DFT results

Formula & Method & ETS − E(gas-phase reactant) [eV] \\
\hline
reaction Zr(CH3O)(MeCp)2(CH3)* → Zr(CH3O)(MeCp)2* + CH3* on Al-terminated D023-ZrAl3(110) & RPBE//rev-vdW-DF2 & 0.80 \\